DFT results

Calculations on rhombohedral AgK$_3$Se$_2$ (space group R$\bar{3}$c, No. 167) with hybrid DFT (HSE06) yield a calculated band gap of 2.97 eV.
With DFT (r2SCAN), we obtain for RbMn(CN)3 (space group P21/c) a calculated band gap of 0.36 eV.
With r²SCAN+rVV10, we obtain for triclinic C$_{28}$H$_{22}$CuN$_8$O$_6$ (space group P$\bar{1}$, No. 2) a calculated band gap of 1.76 eV.
Calculations on monoclinic FeGeLi$_4$O$_6$ (space group C2, No. 5) with hybrid DFT (HSE06) yield a calculated band gap of 1.62 eV.
Calculations on hexagonal barium cobalt orthosilicate (BaCoSiO$_4$) (space group P6$_3$, No. 173) with hybrid DFT (HSE06) yield a calculated band gap of 4.46 eV.
Calculations on rhombohedral BiLi$_6$Sb (space group R$\bar{3}$m, No. 166) with hybrid DFT (HSE06) yield a calculated band gap of 0.95 eV.
With hybrid DFT (HSE06), we obtain for tetragonal AcMo$_2$O$_8$Pa (space group I$\bar{4}$, No. 82) a calculated band gap of 1.91 eV.
With DFT (r2SCAN), we obtain for FeNi2P (space group Pnma) a calculated band gap of 0.00 eV.
Calculations on monoclinic C$_2$H$_7$N$_3$S (space group P2$_1$/c, No. 14) with hybrid DFT (HSE06) yield a calculated band gap of 4.97 eV.
With DFT (r2SCAN), we obtain for YPd2Au5 (space group Pbam) a calculated band gap of 0.00 eV.
Calculations on TlPb2InCl8 (space group P2/m) with hybrid DFT (HSE06) yield a calculated band gap of 3.20 eV.
Calculations on hexagonal lanthanum monoiodide (LaI) (space group P6$_3$/mmc, No. 194) with hybrid DFT (HSE06) yield a calculated band gap of 0.00 eV.
With DFT (r2SCAN), we obtain for ZrRh2Pd (space group P4/mmm) a calculated band gap of 0.00 eV.
Calculations on IrV2S4 (space group C2/m) with hybrid DFT (HSE06) yield a calculated band gap of 0.52 eV.
With DFT (r2SCAN), we obtain for clathrate-I Si$_{23}$Sr$_4$ a calculated band gap of 0.00 eV.
Calculations on LaAu2Al2 (space group P4/nmm) with DFT (r2SCAN) yield a calculated band gap of 0.00 eV.
With r²SCAN+rVV10, we obtain for RbAgS (space group P63/mmc) a calculated band gap of 0.79 eV.
With hybrid DFT (HSE06), we obtain for AcCr(PO4)2 (space group P-3) a calculated band gap of 5.38 eV.
With r²SCAN+rVV10, we obtain for trigonal Cl$_6$HgKPa (space group P$\bar{3}$1c, No. 163) a calculated band gap of 0.94 eV.
Calculations on cubic rubidium lead fluoride with hybrid DFT (HSE06) yield a calculated band gap of 3.94 eV.
Calculations on RbKNpO4 (space group I4mm) with r²SCAN+U yield a calculated band gap of 2.25 eV.
With hybrid DFT (HSE06), we obtain for CdZn2F6 (space group C2/m) a calculated band gap of 5.51 eV.
Calculations on tetragonal ScZn$_4$Zr$_3$ (space group P4/mmm, No. 123) with DFT (r2SCAN) yield a calculated band gap of 0.00 eV.
Calculations on orthorhombic Ag$_2$SnSr$_3$ (space group Cmmm, No. 65) with DFT (r2SCAN) yield a calculated band gap of 0.00 eV.